Calculated properties

Within GGA-PBEsol, monoclinic H2 N1 Na1 (P2_1/m, monoclinic) is found to have an average of the 11 shortest interatomic distances from the Na site of 2.571 Å.